Simulation summary

Formula	Space group	Case	Functional	Remark	Computed VBM–CBM gap [eV]
Cu<sub>3</sub>VS<sub>3</sub>Te	R3m	-	MS-B86bl	-	1.0
Rb2PbI4	C2/m	-	HSE06	-	3.2
Sc<sub>2</sub>Ag<sub>2</sub>C	R-3m	-	HSE06	-	0.0
WPtNi	I4mm	-	PBEsol+DMFT	-	0.0
Li<sub>2</sub>MgZnSb<sub>2</sub>	P-4m2	-	LDA	doubtful: the result may owe much to the strain of another method's geometry	0.7
Mg<sub>6</sub>TeS<sub>5</sub>	Cm	-	TASK	-	4.6
In<sub>5</sub>GaAs<sub>3</sub>PSb<sub>2</sub>	P1	+1.2% isotropic strain within the (010) plane	SCAN+rVV10	-	0.0
Pb<sub>2</sub>ZnS<sub>3</sub>	Immm	at the lattice parameters of Pb<sub>2</sub>CdS<sub>3</sub>	r2SCAN	-	0.5
Zr<sub>3</sub>Ga	Pm-3m	at the lattice parameters of Zr<sub>3</sub>Sn	HISS	-	0.0
Mg<sub>2</sub>Ag<sub>2</sub>PdSn	Cm	-	PBEsol	-	0.0
YSeF	P6<sub>3</sub>/mmc	-	GW (G0W0 from r²SCAN)	-	3.2
Au<sub>2</sub>RuBr<sub>6</sub>	R-3	-	HSE06	-	0.0
V<sub>3</sub>W	Cmcm	-	HSE06	-	0.0
YTaAs	I4/mmm	under biaxial strain of +2.25% in the (001) plane, other dimensions fixed	HSEsol	-	0.0
CdGaSbSe	R3m	-	r²SCAN0	-	1.7
tetragonal KN<sub>3</sub>	-	uniaxial [100] strain of -3%	r²SCAN+D3(BJ)	-	4.7